amorphous SiO₂ with 4.1 OH/nm², reaction Ru(tmm)(CO)3 → Ru(tmm)(CO)2* + CO (Ru(tmm)(CO)3 = tricarbonyl(trimethylenemethane)ruthenium) at a full inhibitor layer of phenylphosphonic acid (bound by PhPO3H2 + OH* → PC6H6O3* + H2O; 3.4 per nm²), less one molecule per cell,, surface cell area 1.45 nm² | rev-vdW-DF2//r2SCAN+rVV10 (remark: not checked against measurements; a higher saddle may lie on the way; from a constrained structure, not a true saddle; one patch of a glass that a learned potential made; the constraint may raise the top; the slab has a lower form) | transition-state level, with the zero of energy at the separated reactants 2.79 eV | activation energy from the adsorbed state 3.53 eV | ΔE‡ shift of the TS level by the inhibitor (inhibited − uninhibited, best site on each) 1.70 eV
native oxide of Co metal (wurtzite CoO(0001) model, 5.7 bridging OH groups per nm²), reaction Ru(tmm)(CO)3 → C7H5O3Ru* + H* (by C-H scission, and then H2O leaves to the gas; Ru(tmm)(CO)3 = tricarbonyl(trimethylenemethane)ruthenium) at a full inhibitor layer of ethanol (bound by EtOH + OH* → C2H5O* + H2O; 5.7 per nm²), less one molecule per cell,, 1.40 nm² supercell, gas pressure 10 Pa | transition-state theory on r2SCAN+rVV10 (remark: not checked against measurements; other bonds change too; the inhibitors move aside, over an unknown barrier; with estimated vibrations) | E_a for desorption of the gaseous product (Arrhenius, 250 °C) 1.28 eV | base-10 logarithm of the Arrhenius A factor for release of the gaseous product from the surface, in s⁻¹, at 250 °C 16.8 | base-10 logarithm of the product desorption rate constant in s⁻¹ at 250 °C 4.4
TiN(111), with a full layer of O in the places of the next N, and H on one O in three, carrying the product of O-H* + Ru(tmm)(CO)3 → O-Ru(CO)3(tmm·H)*, reaction Ru(CO)3(tmm·H)* + H2 → RuH(CO)3* + tmm·H2, surface cell area 0.93 nm² | optB88-vdW//r2SCAN+rVV10 (remark: not checked against measurements; the precursor's own reaction is doubtful; the reference surface relaxed to a lower form) | ΔE, separated reactants → separated products 1.08 eV | reaction energy including product desorption, relative to the separated reactants, with the surface annealed 0.06 eV
bare C54-phase TiSi₂(001), reaction Hf(NMe2)4 → C8H23HfN4* + H* (by C-H scission; Hf(NMe2)4 = tetrakis(dimethylamido)hafnium) at a full inhibitor layer of ethanol (bound by EtOH → C2H5O* + H*; 5.1 per nm²), less one molecule per cell,, surface cell area 1.57 nm² | rev-vdW-DF2//r2SCAN+rVV10 (remark: not checked against measurements; a product has no bond to the surface, and might desorb; the inhibitors move aside, over an unknown barrier; the slab has a lower form) | final-state energy with products adsorbed, relative to reactants at infinite separation 1.09 eV
hydroxylated hexagonal La2O3(0001), with 10.0 OH per nm², reaction O-H* + Ru(EtCp)2 → O-Ru(EtCp)* + EtCpH (Ru(EtCp)2 = bis(ethylcyclopentadienyl)ruthenium) at a full inhibitor layer of aniline (bound by aniline + OH* → C6H6N* + H2O; 3.3 per nm²), less one molecule per cell,, 1.20 nm² cell, gas at 10 Pa | transition-state theory on HSE06-D3(BJ)//r2SCAN+rVV10 (remark: not checked against measurements; other bonds change too; the slab has a lower form; the surface has many forms, and lower ones may exist; with estimated vibrations) | log10(k_rev/s⁻¹) at 250 °C 11.2
O-precovered Mo(110) (θ = 0.5 ML, threefold hollows, 2×1 structure), reaction Ru(dmbd)(CO)3 → C9H9O3Ru* + H* (by C-H scission, on the surface's metal atoms; Ru(dmbd)(CO)3 = tricarbonyl(2,3-dimethylbutadiene)ruthenium), 1.12 nm² supercell, gas pressure 10 Pa | transition-state theory on r2SCAN+rVV10 (remark: this method missed its lab check on sticking probabilities) | log10(k_rev/s⁻¹) at 250 °C 8.7 | log10 of the reaction probability at 250 °C -1.4
bare Co(0001), bis(ethylcyclopentadienyl)ruthenium adsorbed on a full inhibitor layer of butylphosphonic acid (bound by BuPO3H2 → PC4H10O3* + ½ H2; 5.4 per nm²), less one molecule per cell,, 1.47 nm² cell, gas at 10 Pa | transition-state theory on r2SCAN+rVV10 (remark: not checked against measurements; with estimated vibrations) | log10 of the equilibrium fractional coverage by the intact molecule at 250 °C, ignoring reactions -9.4
OH-terminated wurtzite ZnO(0001) with a bridging hydroxyl density of 5.6 nm⁻², reaction Ru(dmbd)(CO)3 → Ru(dmbd)(CO)2* + CO (Ru(dmbd)(CO)3 = tricarbonyl(2,3-dimethylbutadiene)ruthenium), surface cell area 1.08 nm² | r2SCAN+rVV10 (remark: the polar slab has an unscreened field) | Ru–O separation at the saddle point for the bond that forms 2.42 Å | d_TS(Ru–C) of the bond cleaved in the reaction 2.54 Å | lower bound on the imaginary frequency along the reaction coordinate at the transition state 41 cm^-1